Formula & Symmetry & Method & Net magnetic moment [μB/atom] \\
\hline
BaB$_{2}$Se$_{4}$ & Cccm & r2SCAN+rVV10 & 0.00 \\